When gaseous TaBr5 (name: tantalum pentabromide) is calculated with CCSD(T)//ωB97X-D3(BJ) (remark: not checked against measurements), the vertical ionization energy is 10.04 eV, the adiabatic ionization energy (rearranged cation) is 9.31 eV, the electron affinity at the fixed neutral geometry is 2.56 eV, the electron affinity (adiabatic) is 2.83 eV and the E(neutral) − E(anion) at the anion's equilibrium geometry is 2.90 eV.